Calculated properties

Within MACE-MPA-0+D3(BJ) (machine-learned potential), triclinic Na4CuPdF8 (P-1) (-1.2% biaxial strain in the (001) plane) is found to have a ΔE vs. the undeformed cell of 0.884 meV/atom and a mean biaxial stress (tension positive) of -0.919 GPa.

monoclinic Sc3AlN4 (C2/m) (-0.8% biaxial strain in the (001) plane) was studied in PET-OMat-S (machine-learned potential), where its ΔE vs. the undeformed cell equals 1.952 meV/atom and its mean biaxial stress (tension positive) equals -3.623 GPa.

orthorhombic In2Al3P5 (Imm2) (+1% biaxial strain in the (100) plane) was studied in GFN1-xTB (tight binding), where its ΔE vs. the undeformed cell equals 1.888 meV/atom and its mean biaxial stress (tension positive) equals 1.288 GPa.

tetragonal MgSn5O6 (P4mm) (+2.4% biaxial strain in the (001) plane) was studied in MACE-MPA-0+D3(BJ) (machine-learned potential), where its ΔE vs. the undeformed cell equals 7.932 meV/atom and its mean biaxial stress (tension positive) equals 2.732 GPa.

orthorhombic CaCeCuO4 (Aem2) (-0.5% biaxial strain in the (001) plane) was studied in MACE-MPA-0 (machine-learned potential), where its ΔE vs. the undeformed cell equals 0.331 meV/atom and its mean biaxial stress (tension positive) equals -0.827 GPa.

Within MACE-MPA-0 (machine-learned potential), NiCo5Pd2 (P3m1) (+1.5% biaxial strain in the (0001) plane) is found to have a ΔE vs. the undeformed cell of 6.171 meV/atom and a mean biaxial stress (tension positive) of 5.180 GPa.

Within DFT-PBE, cubic Mo6GaAs (Pm-3) (-1% biaxial strain in the (001) plane) is found to have a ΔE vs. the undeformed cell of 4.624 meV/atom and a mean biaxial stress (tension positive) of -4.748 GPa.

rhombohedral Ga3AlO6 (R3) (+2% biaxial strain in the (0001) plane) was studied in GFN1-xTB (tight binding), where its ΔE vs. the undeformed cell equals 7.459 meV/atom and its mean biaxial stress (tension positive) equals 5.645 GPa.